{"compound": "Q³ α-cristobalite SiO2(101) surface (4.9 SiOH nm⁻²)", "system": "band of the bend of OH bonded to Hf and Si (one mode per cell) at the reacting site before the step O-HfI3* + NH3 → O-HfI2(NH2)* + HI (earlier: HfI4 binds at O-H and loses I as HI), A_cell = 1.6 nm²", "method": "PBEsol", "remark": "such values missed their lab check in r2SCAN+rVV10", "harmonic wavenumber [cm-1]": 1166}
{"compound": "amorphous GeO2", "system": "one HF molecule, at one cell's bottleneck, in a ring of 9 Ge and 9 O atoms, centred 2.43 Å from the nearest atom of the undisturbed glass, closest contact H to O 1.75 Å, at the transition state", "method": "r2SCAN+rVV10", "remark": "a learned potential made the glass", "Bader charge of the molecule [e]": -0.04, "bond length in the molecule [Å]": 0.947, "largest displacement of an atom of the glass [Å]": 0.27, "strain energy of the glass [eV]": 0.19}
{"compound": "a-InGaZnO (In:Ga:Zn = 2:1:3)", "system": "O atom (bonded to 2 Ga and 1 Zn; 3.94 Å from the defect) at an O vacancy holding one H (charge -1; as H on metal; the missing O was bonded to 2 In and 2 Zn; nearest metals Zn at 1.5 Å, In at 1.7 Å, Zn at 2.1 Å, In at 2.5 Å and In at 3.5 Å)", "method": "r2SCAN", "remark": "not checked against measurements; a learned potential made the glass; it may ionize in a larger cell; metals trap two of the electrons, and in HSE06 such forms are almost never as stable as charge +1; without the cell's charged background, about 0.2 eV higher per unit of positive charge; with the core hole its sign may differ", "initial-state O 1s binding-energy shift (relative to its element's mean in the defect-free film) [eV]": 0.28, "initial-state O 1s binding-energy shift (relative to the same atom without the defect) [eV]": 0.01}
{"compound": "ordered Hf0.5Zr0.5O2", "space_group": "Pc, No. 7", "system": "substitutional La on the Zr site complexed with an O monovacancy, polar orthorhombic phase, Hf and Zr in alternate (001) planes, charge 0, spin 1/2, on the O site with 1 Hf and 2 Zr at a mean 2.11 Å, about C1 symmetry, nucleus: Zr with 6 O at 2.02 to 2.24 Å, 3.58 Å from the atom with the most spin", "method": "HSE06", "remark": "the isotropic part is numerically unsure by about 3 MHz; the isotropic part lacks core polarization", "principal ⁹¹Zr hyperfine value (smallest in size) [MHz]": -25.3, "principal ⁹¹Zr hyperfine value (middle in size) [MHz]": -29.2, "principal ⁹¹Zr hyperfine value (largest in size) [MHz]": -61.4}